DFT-PBE predicts that a neutral O vacancy in CaSbAsO6 [P312] (27-atom cell, from the pure elements) (remark: doubtful: it includes the strain energy of another functional's geometry) has a formation energy of 2.87 eV.

DFT-PBEsol predicts that neutral antisite Zn on the Mg sublattice (site 2 of 2) in Mg2Zn3S5 [Cm, monoclinic] (30-atom supercell, elemental reference states) has a formation energy of 1.17 eV.

MACE-MPA-0 (machine-learned potential) gives a neutral Al-on-Ga antisite in In2GaAlSb4 [Pm] (32-atom cell, from the pure elements) a formation energy of 0.00 eV.

SevenNet-l3i5 (machine-learned potential) gives a neutral Sc-on-In antisite (site 2 of 2) in Sc4In3N7 [C2/m] (28-atom cell, from the pure elements) a formation energy of -4.48 eV.

DFT-PBE predicts that a neutral missing Sr atom in double perovskite Sr2AlTaO6 (40-atom supercell, elemental reference states) (remark: doubtful: it includes the strain energy of another functional's geometry) has a formation energy of 8.07 eV.

SevenNet-0+D3(BJ) (machine-learned potential) gives a neutral missing Se atom in Zn3S2Se [I-4m2, tetragonal] (-1.5% biaxial (001) strain, 30-atom supercell, elemental reference states) a formation energy of 3.61 eV.

DFT-r2SCAN predicts that a neutral missing Al atom (next to 4 As) in Al4PAs2Sb [P3m1, trigonal] (32-atom supercell, elemental reference states) (remark: doubtful) has a formation energy of 3.73 eV.

DFT (LDA) gives a neutral missing Hf atom (site 1 of 3) in TiHf3C3N [R3m, rhombohedral] (32-atom supercell, elemental reference states) (remark: doubtful: it includes the strain energy of another functional's geometry) a formation energy of 9.55 eV.

DFT-PBEsol predicts that the neutral C interstitial in CoNi2Si6 [Immm, orthorhombic] (36-atom supercell, elemental reference states) has a formation energy of 4.02 eV.

PET-OMat-S+D3(BJ) (machine-learned potential) predicts that neutral antisite Bi on the Sb sublattice in BiSbN2F2 [C2/c, monoclinic] (24-atom supercell, elemental reference states) has a formation energy of 1.85 eV.

DFT-PBE predicts that the neutral Li interstitial in hexagonal ZnS (36-atom cell, Zn-rich growth conditions) has a formation energy of 0.96 eV.

PET-OMAD-S (machine-learned potential) predicts that a neutral missing Cu atom in L12-ordered Cu3Ag (32-atom cell, Ag-rich growth conditions) has a formation energy of 1.04 eV.